When the etch step (*O)2SiF2 + FNO(g) → (*O)SiF3 + *ONO (FNO breaking the Si-O back bond; once the site has reacted with 1 HF) on α-cristobalite SiO2(101) slab terminated by 4.9 single Si–OH groups per nm² of surface (periodic slab with a lateral area of 1.63 nm²) is calculated with RPBE//r²SCAN+rVV10 (remark: not checked against measurements), the ΔE_ads prior to reaction (< 0 when bound) is -0.13 eV, the product energy minus the sum of the isolated reactant energies is 0.44 eV and the energy change on forming the product from the separated reactants at the most favourable site identified is 0.30 eV. When the reaction GeH3Cl(g) → GeH3* + Cl* (dissociative adsorption) at the two atoms of one dimer (bare Si and bare Si) on otherwise chlorine-terminated Si(001)-2×1 surface (periodic cell with a 2.36 nm² cross section) is calculated with RPBE//r²SCAN+rVV10 (remark: not checked against measurements), the ΔE_ads of the pre-reaction complex (negative when bound) is -0.17 eV and the E_rxn of the product vs. separated reactants is -1.83 eV. We ran r²SCAN+rVV10 on the reaction GeH4(g) + Cl* → H* + GeH3Cl(g) (exchange with a surface group; the two bonds swap partners) at a surface Ge atom on chlorine-passivated germanium (001) surface with 2×1 periodicity (2.56 nm² slab cell) (remark: not checked against measurements) and found that its adsorption energy of the reactant before it reacts (negative values mean binding) is -0.12 eV, its reaction energy from separated reactants to separated products is 0.02 eV, its reaction energy from separated reactants to adsorbed products, before desorption is -0.21 eV and its energy cost of desorbing the gaseous product from the surface is 0.23 eV. We ran HSE06-D3(BJ)//r²SCAN+rVV10 on the reaction SbH3(g) → SbH2* + H* (dissociative adsorption; SbH2 goes to the Si atom and H to the Ge atom) at the two atoms of one dimer (bare Si and bare Ge) on clean Si(001)-(2×1) (2.36 nm² slab cell) (remark: not checked against measurements) and found that its adsorption energy of the reactant before it reacts (negative values mean binding) is -1.24 eV and its reaction energy with the separated reactants as the zero of energy, to the product is -2.38 eV. We ran rev-vdW-DF2//r²SCAN+rVV10 on the etch step (*N)2SiF2 + H2O(g) → (*N)SiF2(OH) + *NH (H2O breaking the Si-N back bond; once the site has reacted with 1 HF) on amorphous Si3N4 functionalized with NH2 (4.3/nm²) and NH (4.3/nm²) (Si site with initial bond lengths Si-F 1.59, 1.60 Å and Si-N 1.72, 1.73 Å, breaking the 1.72 Å bond, 1.16 nm² cell) (remark: not checked against measurements; one patch of a glass that a learned potential made; one site of one small amorphous model; the surface is metastable, as it has a lower form) and found that its ΔE_ads prior to reaction (< 0 when bound) is -0.60 eV and its energy change on forming the product from the separated reactants at the most favourable site identified is -1.24 eV. When the reaction SiH4(g) → SiH3* + H* (dissociative adsorption; SiH3 goes to the Ga adatom and H to the N rest atom) at an adatom and the nearest rest atom (bare Ga and bare N) on clean GaN(000-1)-(2×2) surface with Ga adatoms (1.05 nm² slab cell) is calculated with RPBE//r²SCAN+rVV10 (remark: not checked against measurements), the adsorption energy of the reactant before it reacts (negative values mean binding) is 0.05 eV and the reaction energy with the separated reactants as the zero of energy, to the product is -2.61 eV. When the etch step (*C)3SiH + HF(g) → (*C)2SiHF + *CH (HF breaking the Si-C back bond) on hydrogen-terminated 4H-SiC(0001) with one Si-H bond per top-layer Si atom (periodic slab with a lateral area of 0.98 nm²) is calculated with rev-vdW-DF2//r²SCAN+rVV10 (remark: not checked against measurements; on the hexagonally stacked one of this polytype's two terraces), the ΔE_ads prior to reaction (< 0 when bound) is -0.09 eV and the product energy minus the sum of the isolated reactant energies is 0.63 eV.